DFT results

## Sr3PdO4 (P2/m)
evGW0 from r²SCAN results
least direct gap by evGW0: 2.50 eV